crystal	system	theory	remark	result
isolated slab with 12 metal-atom layers built from bulk P21/c ZrO₂ in the (101) orientation	bare	r²SCAN+rVV10	not checked against measurements	γ_surf (mean of both faces) 1.94 J/m^2; total energy relative to the bulk m-phase (P21/c) 418.2 meV per cation; absolute value of the vacuum-level discontinuity across the film 0.01 eV
a free-standing (001) film of 6 cation layers cut from monoclinic (P21/c) HfO2	with 2 NH3 taken up on each face per 26 Å² cell	r²SCAN+rVV10	not checked against measurements	γ_surf (mean of both faces, relative to the crystal and free NH3 at 0 K) 0.45 J/m^2; excess energy over the bulk monoclinic (P21/c) polymorph and free NH₃ molecules at 0 K 124.0 meV per cation; reaction energy per NH₃ taken up by the bare film (negative if exothermic) -1.301 eV
unsupported (112) nanosheet comprising 8 cationic layers of t-Hf₀.₅Zr₀.₅O₂ (P42/nmc)	indexed on a 3.6 × 3.6 × 5.2 Å cell, Hf and Zr in alternate planes, with 3 × (O added as a peroxide) on each face per 37 Å² cell	PBEsol on r²SCAN+rVV10 geometries	not checked against measurements; it may have no barrier to the lower form; only metastable	γ_surf (mean of both faces, relative to the crystal and free O2 at 0 K) 1.88 J/m^2; excess energy over the bulk monoclinic (P21/c) polymorph and free O₂ molecules at 0 K 645.2 meV per cation; absolute value of the vacuum-level discontinuity across the film 0.22 eV